DFT results

When the titanium–vanadium neutral-atom pair in isolation (lowest-lying state found, classical elastic scattering, repulsive part of the interaction, Ti initially at rest, vs. V lab kinetic energy) is calculated with scalar-relativistic r2SCAN (remark: not checked against measurements), the nuclear stopping cross-section εn at an incident energy of 206 eV is 303 eV Å², the nuclear stopping cross-section εn at an incident energy of 619 eV is 557 eV Å², the nuclear stopping cross-section εn at an incident energy of 2064 eV is 1000 eV Å² and the nuclear stopping cross-section εn at an incident energy of 6193 eV is 1450 eV Å².
When the magnesium–yttrium neutral-atom pair in isolation (lowest-lying state found, classical elastic scattering, repulsive part of the interaction, Mg initially at rest, vs. Y lab kinetic energy) is calculated with scalar-relativistic r2SCAN (remark: not checked against measurements), the nuclear stopping cross-section εn at an incident energy of 466 eV is 593 eV Å², the nuclear stopping cross-section εn at an incident energy of 1397 eV is 961 eV Å², the nuclear stopping cross-section εn at an incident energy of 4658 eV is 1550 eV Å² and the nuclear stopping cross-section εn at an incident energy of 13974 eV is 2150 eV Å².